{"compound": "tetragonal Ti₃VMo₄Pd₄", "space_group": "I4mm, no. 107", "method": "hybrid DFT (HSE06)", "formation energy [eV per atom]": -0.42}